First-principles data

DFT (PBE) run on As₂Au₂Co₂Y (Pm) finished: density of states N(E) averaged over approximately EF ± 0.4 eV = 0.732 states/eV per atom, spin polarisation in the vicinity of the Fermi level = -6.56 %
DFT (PBEsol) run on Co₂O₅Sr₂ (P4/mmm), nitrogen-on-oxygen substitution (site 2 of 2), 10% N-doped finished: density of states N(E) averaged over approximately EF ± 0.4 eV = 0.610 states/eV per atom, spin polarisation in the vicinity of the Fermi level = -51.14 %, net spin magnetic moment per cell = 10.54 μB, largest local spin magnetic moment μ_spin = 2.009 μB
DFT (PBE) run on CInZr₂ MAX phase, neutral indium vacancy defect, simulation box of 32 atoms finished: density of states N(E) averaged over approximately EF ± 0.4 eV = 0.419 states/eV per atom
WC run on rock-salt LaSe (Fm-3m) finished: density of states N(E) averaged over approximately EF ± 0.4 eV = 0.533 states/eV per atom
DFT (PBEsol) run on TiCoSi (Pnma) finished: density of states N(E) averaged over approximately EF ± 0.4 eV = 0.785 states/eV per atom
DFT-LDA run on CGe₃ (R3m), antimony-on-germanium substitution (next to 3 C), 1 of 21 replaced finished: density of states N(E) averaged over approximately EF ± 0.4 eV = 0.149 states/eV per atom
DFT (PBE) run on GaHf₂Sb₃ (P4̄m2), zinc-on-gallium substitution, 1 of 4 replaced finished: density of states N(E) averaged over approximately EF ± 0.4 eV = 0.387 states/eV per atom
DFT (PBEsol) run on CsCl-type AlRu, neutral aluminum-on-ruthenium antisite defect, simulation box of 32 atoms finished: density of states N(E) averaged over approximately EF ± 0.4 eV = 0.642 states/eV per atom
DFT (PBE) run on Si4Ge3C (P-43m), B substituting for Ge, 1 in 12 (remark: doubtful) finished: density of states N(E) averaged over approximately EF ± 0.4 eV = 0.159 states/eV per atom
DFT (PBE) run on PRuZr (P31m), gold-on-ruthenium substitution, 1 of 9 replaced finished: density of states N(E) averaged over approximately EF ± 0.4 eV = 0.529 states/eV per atom
DFT (PBEsol) run on HfTiN2 (C2/m) finished: density of states N(E) averaged over approximately EF ± 0.4 eV = 0.382 states/eV per atom
r2SCAN+D3(BJ)-ATM run on Ag₆InSn (Pmm2), neutral silver vacancy defect (site 4 of 4), simulation box of 32 atoms finished: density of states N(E) averaged over approximately EF ± 0.4 eV = 0.288 states/eV per atom
DFT (PBEsol) run on C15 ZrZn2 (Fd-3m), neutral Zn-on-Zr antisite, 24-atom cell finished: density of states N(E) averaged over approximately EF ± 0.4 eV = 0.750 states/eV per atom
DFT (PBEsol) run on hexagonal Si₃Ta₅ finished: density of states N(E) averaged over approximately EF ± 0.4 eV = 0.619 states/eV per atom
WC run on TiNiSi4 (R-3m) finished: density of states N(E) averaged over approximately EF ± 0.4 eV = 0.345 states/eV per atom
r2SCAN+rVV10 run on MoNbSe₃Te (P3m1) finished: density of states N(E) averaged over approximately EF ± 0.4 eV = 0.429 states/eV per atom
DFT (PBE) run on CoSi2 (I4/mmm), under -0.8% of biaxial strain in the (001) plane finished: density of states N(E) averaged over approximately EF ± 0.4 eV = 0.348 states/eV per atom
r2SCAN meta-GGA run on O₆RuSnSr₂ (I4/m) finished: density of states N(E) averaged over approximately EF ± 0.4 eV = 0.153 states/eV per atom, spin polarisation in the vicinity of the Fermi level = -98.26 %, largest local spin magnetic moment μ_spin = 1.126 μB
DFT (PBEsol) run on ordered TiTa₀.₅Nb₀.₅C₂ (Cm) finished: density of states N(E) averaged over approximately EF ± 0.4 eV = 0.297 states/eV per atom
DFT (PBE) run on TaSn2S5Se (P3m1), Br substituting for S (site 4 of 5), 1 in 20 finished: density of states N(E) averaged over approximately EF ± 0.4 eV = 0.205 states/eV per atom
r2SCAN meta-GGA run on Rh3Pb2Se2 (R-3m), Mn substituting for Pb (6-fold site), 1 in 8 finished: density of states N(E) averaged over approximately EF ± 0.4 eV = 0.381 states/eV per atom, spin polarisation in the vicinity of the Fermi level = 2.27 %, net spin magnetic moment per cell = 5.087 μB, largest local spin magnetic moment μ_spin = 4.487 μB
r2SCAN+rVV10 run on Hf3Ti2N5 (Immm) finished: density of states N(E) averaged over approximately EF ± 0.4 eV = 0.388 states/eV per atom
DFT-LDA run on niccolite (AsNi), neutral arsenic-on-nickel antisite defect, simulation box of 32 atoms finished: density of states N(E) averaged over approximately EF ± 0.4 eV = 0.540 states/eV per atom
DFT (PBEsol) run on ZrTe2, sheet finished: density of states N(E) averaged over approximately EF ± 0.4 eV = 0.316 states/eV per atom